First-principles data

Hf₃Ti₂Ge₃ [P6₃/mcm], neutral Ge self-interstitial, 32-atom cell, chemical potentials of the pure elements | LDA (remark: doubtful: it includes the strain energy of another functional's geometry) | formation energy: -0.44 eV
HfTi₇C₂N₂ [Pmm2], neutral C-site vacancy (site 1 of 2), 36-atom cell, chemical potentials of the pure elements | PBEsol | formation energy: 2.74 eV
Au7Ag2 [P-31m], neutral Au vacancy (next to 2 Ag and 10 Au), 27-atom cell, Au-rich | r²SCAN+SOC (remark: doubtful: it includes the strain energy of another functional's geometry) | formation energy: 0.63 eV
SrMgCu2 [P63/mmc], neutral Cu vacancy, 32-atom cell, from the pure elements | HSE06 (remark: doubtful: it includes the strain energy of another functional's geometry) | formation energy: 0.47 eV
HgZn3Te4 [Pm], neutral Te vacancy (site 4 of 4), 32-atom cell, from the pure elements | GAM (remark: doubtful: it includes the strain energy of another functional's geometry) | formation energy: 0.47 eV
Ti5NbIr6 [Immm], neutral N interstitial, 24-atom cell, from the pure elements | MACE-MPA-0 (machine-learned potential) | formation energy: -0.78 eV
La₃CoAl₃Sn₂ [P31m], neutral Al-site vacancy, 27-atom cell, chemical potentials of the pure elements | r2SCAN | formation energy: 1.34 eV
HfZr6In [P4/mmm], neutral Zr vacancy (next to 4 Hf and 8 Zr), 32-atom cell, from the pure elements | PBEsol | formation energy: 2.58 eV
CdSnO₂ [Pm], neutral O-site vacancy (site 2 of 6), 24-atom cell, chemical potentials of the pure elements | r²SCAN+rVV10 | formation energy: 3.49 eV
Cd₂Zn₂Se₃Te [Pm], neutral Te self-interstitial, 32-atom cell, chemical potentials of the pure elements | HSE06 (remark: doubtful: it includes the strain energy of another functional's geometry) | formation energy: 2.06 eV
Rb₂KPdF₆ [I4/m], neutral K-on-Rb antisite defect, 30-atom cell, chemical potentials of the pure elements | SevenNet-l3i5 (machine-learned potential) | formation energy: 0.02 eV
Ag₇Al [P4/mmm], neutral Al-site vacancy, in the silver-rich limit, using a cell of 32 atoms | r²SCAN-L (remark: doubtful: it includes the strain energy of another functional's geometry) | formation energy: 0.51 eV
Mg₄Sn₃Ge₃O₁₆ [P3m1], neutral Mg-site vacancy (site 1 of 4), 26-atom cell, chemical potentials of the pure elements | HSE06 (remark: doubtful: it includes the strain energy of another functional's geometry) | formation energy: 10.25 eV
RbKMnF₆ [F4̄3m], neutral Rb-site vacancy, 36-atom cell, chemical potentials of the pure elements | PBEsol | formation energy: 5.93 eV
FrKCl₂ [R3̄m], neutral K self-interstitial, 28-atom cell, chemical potentials of the pure elements | PBEsol (remark: doubtful) | formation energy: 1.80 eV
YSc₄In₃N₈ [P2/m], neutral In-site vacancy (site 2 of 2), 32-atom cell, chemical potentials of the pure elements | PBEsol (remark: doubtful) | formation energy: 5.10 eV
Mg₃Zn₈Sn [P3m1], neutral Mg-on-Zn antisite defect (site 2 of 4), 36-atom cell, chemical potentials of the pure elements | vdW-DF2 (remark: doubtful: it includes the strain energy of another functional's geometry) | formation energy: 0.04 eV
Pt4Cu2Al9 [P-1], neutral Cu-on-Pt antisite (next to 8 Al, 1 Cu and 2 Pt), 30-atom cell, from the pure elements | r²SCAN+SOC (remark: doubtful: it includes the strain energy of another functional's geometry) | formation energy: 2.15 eV
LaNiRhSn₂ [P4/nmm], neutral Ni-site vacancy, 30-atom cell, chemical potentials of the pure elements | r2SCAN | formation energy: 0.81 eV
GeSi₂ [P2/m], neutral Ge-site vacancy (site 2 of 2), in the germanium-rich limit, using a cell of 48 atoms | LDA (remark: doubtful: it includes the strain energy of another functional's geometry) | formation energy: 3.56 eV
In₄Ga₂PAs₅ [Pmm2], neutral In-site vacancy (site 3 of 4), 24-atom cell, chemical potentials of the pure elements | HSE06 (remark: doubtful: it includes the strain energy of another functional's geometry) | formation energy: 4.31 eV
Ga3Al3N5P [Pm], neutral N vacancy (site 5 of 5), 24-atom cell, from the pure elements | r2SCAN | formation energy: 4.33 eV
Sc₄Pt₂PdCu [R3̄m], neutral Pd-site vacancy, 32-atom cell, chemical potentials of the pure elements | HSE06 (remark: doubtful: it includes the strain energy of another functional's geometry) | formation energy: 2.09 eV
Sr2ScRuO6 [R-3], neutral Li interstitial, 30-atom cell, from the pure elements | r²SCAN-L (remark: not the ground state; doubtful: it includes the strain energy of another functional's geometry) | formation energy: -0.30 eV